Calculated properties

| Compound | Symmetry | Case | Method | Substitution energy [eV] |
|---|---|---|---|---|
| θ-manganese mononitride | I4/mmm | magnesium-on-manganese substitution, 1 in every 16 substituted | r2SCAN+rVV10 | -0.9 |
| K2H2FeOF5 | C2/c | calcium-on-potassium substitution, 1 in every 8 substituted | r2SCAN+rVV10 | -2.6 |